Simulation summary

NbW₂CN₂ (space group P3m1) | DFT-PBE | lattice constant a: 2.927 Å | lattice constant c: 8.620 Å
AuZn (space group P6₃/mmc) | PBEsol+D3(BJ) | density of states within about 0.2 eV of the Fermi level: 0.257 states/eV per atom | mean Fermi velocity: 10.75 10⁵ m/s
bct In, substitutional lead impurity (PbIn), 1 in 27 | DFT (LDA) (remark: doubtful: it includes the strain energy of another functional's geometry) | substitution energy: 0.05 eV
paratellurite (TeO₂) | DFT-PBE | lattice constant a: 4.976 Å | lattice constant c: 7.627 Å; vs measured: a = 4.81, c = 7.613 Å (paratellurite, tetragonal)
MgCdSe2 (space group P3m1), (11-20) surface, 4.3 Å film | DFT-PBEsol | ionization energy: 6.13 eV
Bi₂TeI (space group R3̄m), substitutional bromine impurity at the tellurium site (BrTe), 25% Br | PBE+D3(BJ) | lattice constant a: 4.458 Å | lattice constant c: 50.93 Å | mean distance from the doped site to its 3 nearest neighbours: 2.964 Å | change in volume per atom: 0.391 %
LiCuHf₂Se₅ (space group Cmcm), 2D sheet, 2 layers | DFT (LDA) | ionization energy: 4.82 eV
HfSnO₄ (space group P2₁2₁2) | DFT-PBEsol | static permittivity: 17.4